Computed values

At the r²SCAN with HSE06 band edges level, a film of Ti₃Pd₅ on c-BN(001) (remark: this method failed its lab check) shows an electron barrier of 3.15 eV and a hole barrier of 2.63 eV. At the r²SCAN+rVV10 with HSE06 band edges level, an Au(111) coating on TeO₂(101) shows an electron barrier of 1.82 eV. According to r²SCAN with HSE06 band edges, NiSi on GaP(001) (remark: this method failed a lab check: a barrier's change between two contacts on one III–V crystal; this method failed a lab check: a barrier's change between two nitrides or other such compounds on Si or Ge) has an electron barrier of 1.18 eV and a hole barrier of 1.06 eV. At the r²SCAN with HSE06 band edges level, a film of PdGe on InGaAs₂(001) (remark: this method failed a lab check: a barrier's change between two contacts on one III–V crystal; this method failed a lab check: a barrier's change between two nitrides or other such compounds on Si or Ge) shows an electron barrier of 0.08 eV and a hole barrier of 0.43 eV. At the r²SCAN+rVV10 with HSE06 band edges level, Sr₃P₄(010) contacted by Ti₂AlC(0001) (remark: this method failed a lab check: a barrier's change between two metals on one substrate) shows an electron barrier of 0.54 eV and a hole barrier of 0.96 eV. According to r²SCAN+rVV10 with HSE06 band edges, GaP(100) contacted by fcc Co(100) (remark: this method failed a lab check: a barrier's change between two metals on one substrate) has an electron barrier of 1.69 eV and a hole barrier of 0.52 eV. At the r²SCAN with HSE06 band edges level, a film of HfN on CdTe(001) (remark: this method failed a lab check: a barrier's change between two contacts on one III–V crystal; this method failed a lab check: a barrier's change between two nitrides or other such compounds on Si or Ge) shows an electron barrier of 0.36 eV and a hole barrier of 0.88 eV. According to r²SCAN, Ga-doped Er₃Si₅(0001)/Si(111) interface (Ga on Si site) (1.3×10¹⁴ atoms/cm²) (remark: a nearly equal site gives another shift; an idealized interface; this method failed its lab check) has an electron barrier of 0.31 eV and a hole barrier of 0.47 eV.